Relaxed structures from a DFT study of Lu on Hf's site next to interstitial Cu in HfO2 (P21/c)

They can include metastable forms, forms that only their symmetry keeps from distorting, and reference structures, such as a clean host or a free molecule. Many lattices were held, and may come from another functional. Learned potentials proposed many of the starting structures, and made any amorphous part.

A supercell with the defect (1 Cu, 47 Hf, 1 Lu and 96 O atoms, charge +1, net moment 1 μB), relaxed in HSE06:
145
Lattice="-4.2489 10.3633 -5.2169 4.2489 10.3633 5.2169 11.0918 -5.1816 -5.2374" pbc="T T T"
Hf 7.748 5.398 -8.93
O 6.179 6.517 -7.966
O 6.66 3.848 -7.744
O 6.646 9.032 -7.749
O 8.478 0.873 -7.038
O 3.361 6.029 -7.023
O 8.479 6.05 -7.038
O 8.466 11.242 -7.049
Hf 5.093 4.964 -6.773
Hf 5.084 10.15 -6.768
Hf 7.303 2.378 -6.322
Hf 2.194 7.551 -6.309
Hf 7.305 7.562 -6.332
O 3.925 8.62 -6.062
O 9.009 -1.722 -6.026
O 3.936 3.448 -6.037
O 9.03 3.455 -6.035
O -1.203 8.643 -6.016
O 9.015 8.64 -6.049
O 10.84 -3.918 -5.368
O 10.853 1.258 -5.354
O 5.742 6.429 -5.363
O 5.751 11.625 -5.356
O 10.85 11.655 -5.363
O 5.742 1.255 -5.343
O 0.629 6.433 -5.32
O 0.627 11.607 -5.335
O 10.753 6.403 -5.235
O 6.23 9.118 -5.159
O 6.229 3.927 -5.123
O 1.109 9.099 -5.092
O 8.067 12.11 -4.452
O 8.032 1.732 -4.423
O 2.947 6.898 -4.433
O 8.003 6.938 -4.407
O -2.186 12.084 -4.425
O 2.922 12.071 -4.377
Hf 9.737 2.798 -4.156
Hf 4.684 7.951 -4.196
Hf 9.736 8.008 -4.153
Hf 9.788 13.189 -4.173
Hf 9.764 -2.37 -4.15
Hf 4.667 2.805 -4.142
Hf -0.47 7.982 -4.13
Hf -0.465 13.171 -4.14
Hf 4.644 13.167 -4.141
Hf 6.928 10.59 -3.766
Hf 6.867 0.215 -3.692
Hf 11.979 0.214 -3.717
Hf 1.776 5.404 -3.696
Hf 6.876 5.389 -3.71
Hf 1.764 10.541 -3.687
Hf 11.967 10.588 -3.705
Hf 6.871 15.759 -3.689
Hf 11.747 5.421 -3.564
O 3.541 9.472 -3.454
O 8.595 -0.85 -3.436
O 3.489 4.31 -3.414
O 8.61 4.334 -3.418
O -1.636 9.484 -3.399
O 8.618 9.541 -3.445
O 3.479 14.671 -3.412
O 8.6 14.683 -3.442
O 0.191 11.65 -2.752
O 5.347 11.681 -2.77
O 5.3 1.33 -2.727
O 10.419 1.352 -2.745
O 0.192 6.506 -2.715
O 5.308 6.502 -2.735
O 10.416 11.713 -2.742
O 5.312 16.887 -2.713
O 10.319 6.566 -2.644
O 5.893 8.976 -2.58
O 0.61 14.284 -2.575
O 5.777 -1.331 -2.493
O 0.669 3.85 -2.504
O 5.794 3.829 -2.511
O 10.86 3.864 -2.473
O 0.683 9.013 -2.476
O 10.895 9.037 -2.492
O 5.782 14.197 -2.498
O 2.494 0.865 -1.819
O 7.607 0.862 -1.804
O 7.58 6.001 -1.788
O 12.672 6.049 -1.794
O 2.52 6.075 -1.812
O 2.591 11.113 -1.758
O 7.599 11.217 -1.824
O 2.497 16.41 -1.81
Hf 4.454 10.132 -1.693
Hf 4.215 -0.217 -1.527
Hf -0.91 4.952 -1.528
Hf 4.232 4.956 -1.542
Hf 9.283 4.956 -1.473
Hf -0.897 10.161 -1.512
Hf 9.331 10.156 -1.534
Hf -0.915 15.343 -1.533
Hf 4.23 15.333 -1.519
Hf 1.33 2.378 -1.088
Hf 6.42 2.357 -1.081
Hf 11.555 2.382 -1.1
Hf 1.298 7.521 -1.09
Hf 6.471 7.533 -1.087
Lu 1.282 12.816 -1.101
Hf 6.471 12.756 -1.082
Hf 1.33 17.922 -1.087
Hf 11.524 7.587 -1.047
O 13.279 3.478 -0.864
O 8.143 3.433 -0.793
O 3.045 3.462 -0.809
O 8.18 8.621 -0.826
O 3.06 8.688 -0.811
O 3.132 13.846 -0.758
O 4.866 6.44 -0.112
O 9.97 6.427 -0.08
O 4.897 11.591 -0.144
Cu 2.556 10.347 -0.007
O 0.23 3.93 0.099
O 5.359 3.92 0.086
O 10.454 3.922 0.116
O 0.25 9.117 0.141
O 5.379 9.09 0.056
O 10.456 9.109 0.122
O 5.413 14.285 0.13
O 0.172 14.351 0.14
O 0.245 19.495 0.089
O 2.086 6.909 0.791
O 7.178 6.903 0.799
O 12.281 6.921 0.819
O 7.193 12.085 0.796
O 2.067 17.259 0.797
O 2.092 11.973 0.862
Hf 3.836 7.925 1.084
Hf 8.897 7.982 1.091
Hf 3.816 13.204 1.083
Hf 6.01 5.376 1.526
Hf 6.021 10.579 1.51
O 2.567 9.519 1.729
O 2.571 4.301 1.8
O 7.718 9.487 1.801
O 2.583 14.638 1.819
O 4.444 6.526 2.495
O 4.443 11.694 2.478
O 4.881 9.03 2.683
Hf 3.349 10.185 3.683
